W3Co3GeSi2 (space group P-62m) by rVV10 -> theoretical band gap 0.00 eV